{"compound": "orthorhombic Hf3VN", "space_group": "#63", "method": "DFT (r2SCAN)", "density of states within about 0.4 eV of the Fermi energy [states/eV per atom]": 0.977, "G_VRH [GPa]": 70.05, "E_VRH [GPa]": 183.4, "Poisson's ratio (Voigt–Reuss–Hill average)": 0.309, "isotropic aggregate V_P [km/s]": 4.575, "polycrystalline transverse sound velocity [km/s]": 2.405}
{"compound": "rhombohedral Sc7CBr12", "space_group": "#146", "system": "Bi_Sc center (6-fold site), 14.3% Bi", "method": "vdW-DF3-opt1", "remark": "doubtful: a missing or small moment may come from starting with too little spin, or none", "density of states within about 0.4 eV of the Fermi energy [states/eV per atom]": 0.384}
{"compound": "ScCo2NiC", "space_group": "P4/mmm", "system": "neutral Ni vacancy, 30-atom cell", "method": "DFT (PBEsol)", "density of states within about 0.4 eV of the Fermi energy [states/eV per atom]": 0.595}
{"compound": "tetragonal NiCu3", "space_group": "#123", "method": "BEEF-vdW", "density of states within about 0.4 eV of the Fermi energy [states/eV per atom]": 0.722}
{"compound": "tetragonal Nb4W5Mo", "space_group": "#123", "method": "DFT (r2SCAN)", "density of states within about 0.4 eV of the Fermi energy [states/eV per atom]": 0.555}
{"compound": "hexagonal YPd2Al3", "space_group": "#191", "method": "optB88-vdW", "density of states within about 0.4 eV of the Fermi energy [states/eV per atom]": 0.422}
{"compound": "tetragonal Pt2CuAl2", "space_group": "#127", "system": "Ir_Pt center, 1 in 12", "method": "DFT (PBEsol)", "density of states within about 0.4 eV of the Fermi energy [states/eV per atom]": 0.241}
{"compound": "Cu2C3S3", "space_group": "P-1", "system": "Ga substituting for C (site 1 of 3), 1 in 12", "method": "DFT (r2SCAN)", "density of states within about 0.4 eV of the Fermi energy [states/eV per atom]": 0.238}
{"compound": "tetragonal SrCuO2", "method": "PBEsol+U", "density of states within about 0.4 eV of the Fermi energy [states/eV per atom]": 0.204}
{"compound": "cubic ScRuGa3", "space_group": "#221", "system": "Zn_Ga center (14-fold site), 1 in 18", "method": "MS-PBEl", "density of states within about 0.4 eV of the Fermi energy [states/eV per atom]": 0.358}
{"compound": "Co2AuSi4", "space_group": "R-3m", "system": "Ag substituting for Au, 1 in 4", "method": "DFT (r2SCAN)", "density of states within about 0.4 eV of the Fermi energy [states/eV per atom]": 0.363}
{"compound": "monoclinic Zr3Ta5C8", "space_group": "#12", "system": "neutral V_C center (site 1 of 4), 48-atom cell", "method": "rev-vdW-DF2", "density of states within about 0.4 eV of the Fermi energy [states/eV per atom]": 0.262}
{"compound": "hexagonal YPd2Al", "space_group": "#194", "system": "neutral Y_Al center, 32-atom cell", "method": "DFT (r2SCAN)", "density of states within about 0.4 eV of the Fermi energy [states/eV per atom]": 0.519}
{"compound": "trigonal TaSi2", "space_group": "#151", "system": "Sn_Ta center, 1 in 9", "method": "DFT (r2SCAN)", "density of states within about 0.4 eV of the Fermi energy [states/eV per atom]": 0.298}
{"compound": "monoclinic VIrO5", "space_group": "#15", "method": "r²SCAN+D3(BJ)", "density of states within about 0.4 eV of the Fermi energy [states/eV per atom]": 0.400}
{"compound": "K2ZrTaO6", "space_group": "Fm-3m", "system": "Sn substituting for Zr, 1 in 4", "method": "hybrid DFT (HSE06)", "density of states within about 0.4 eV of the Fermi energy [states/eV per atom]": 0.397}
{"compound": "monoclinic Hf2Sn2S5Te3", "space_group": "#8", "system": "neutral V_Te center (4-fold site), 36-atom cell", "method": "DFT (r2SCAN)", "remark": "doubtful: the average over energy may be far from the value at the Fermi level itself, and can even change the other way", "density of states within about 0.4 eV of the Fermi energy [states/eV per atom]": 0.138}
{"compound": "TaSn3SSe7", "space_group": "P3m1", "system": "Nb substituting for Ta, 1 in 4", "method": "rVV10", "density of states within about 0.4 eV of the Fermi energy [states/eV per atom]": 0.258}
{"compound": "monoclinic Zr2Ta4C5Si", "space_group": "#6", "system": "neutral V_Ta center (6-fold site), 24-atom cell", "method": "optB88-vdW", "density of states within about 0.4 eV of the Fermi energy [states/eV per atom]": 0.304}
{"compound": "tetragonal Sr3ScIn12", "space_group": "#123", "system": "neutral In_Sr center (site 1 of 2), 32-atom cell", "method": "DFT-LDA", "density of states within about 0.4 eV of the Fermi energy [states/eV per atom]": 0.523}
{"compound": "tetragonal AgCu2I4", "space_group": "#111", "system": "neutral V_I center, 28-atom cell", "method": "DFT (r2SCAN)", "density of states within about 0.4 eV of the Fermi energy [states/eV per atom]": 0.698}
{"compound": "tetragonal Sr2Rh4ZnSn3", "space_group": "#115", "system": "Al_Sn center (5-fold site), 8.33% Al", "method": "DFT (r2SCAN)", "density of states within about 0.4 eV of the Fermi energy [states/eV per atom]": 0.439}
{"compound": "ScAuAl", "space_group": "P-62c", "method": "vdW-DF3-opt2", "density of states within about 0.4 eV of the Fermi energy [states/eV per atom]": 0.458}
{"compound": "Au4In7Bi", "space_group": "P-43m", "method": "r²SCAN+SOC", "density of states within about 0.4 eV of the Fermi energy [states/eV per atom]": 0.337}
{"compound": "L12 Fe3Pt", "system": "Sb_Pt center, 1 in 8", "method": "DFT (r2SCAN)", "density of states within about 0.4 eV of the Fermi energy [states/eV per atom]": 0.825, "spin polarization near the Fermi level [%]": -68.54, "maximum spin magnetic moment on a single atom [μB]": 2.928}
{"compound": "tetragonal FeCo2Pt5Ni2", "space_group": "#123", "system": "Cu_Co center, 10% Cu", "method": "DFT (PBEsol)", "density of states within about 0.4 eV of the Fermi energy [states/eV per atom]": 1.207, "spin polarization near the Fermi level [%]": -40.48, "total spin magnetic moment of the cell [μB]": 46.81, "maximum spin magnetic moment on a single atom [μB]": 2.893}
{"compound": "Ti2Nb4N3", "space_group": "Cm", "system": "W substituting for Nb (site 3 of 3), 1 in 12", "method": "MVS", "density of states within about 0.4 eV of the Fermi energy [states/eV per atom]": 0.364}
{"compound": "monoclinic Zr3Ta2C5", "space_group": "#12", "method": "r²SCAN+D3(BJ)-ATM+SOC", "density of states within about 0.4 eV of the Fermi energy [states/eV per atom]": 0.245}
{"compound": "cubic TiTaWAl", "space_group": "#216", "system": "Sc_Ti center, 1 in 8", "method": "DFT (PBEsol)", "density of states within about 0.4 eV of the Fermi energy [states/eV per atom]": 0.551}
{"compound": "cubic V3Mo5", "space_group": "#229", "system": "neutral Va_Mo center (next to 2 Mo and 6 V), 32-atom cell", "method": "hybrid DFT (HSE06)", "density of states within about 0.4 eV of the Fermi energy [states/eV per atom]": 0.613}
{"compound": "trigonal Hf3Zr3NiSb2", "space_group": "#157", "method": "hybrid DFT (HSE06)", "density of states within about 0.4 eV of the Fermi energy [states/eV per atom]": 0.483}
{"compound": "tetragonal Sr2Al7Si", "space_group": "#115", "system": "neutral Sr_i center, 40-atom cell", "method": "r²SCAN+D4", "density of states within about 0.4 eV of the Fermi energy [states/eV per atom]": 0.306}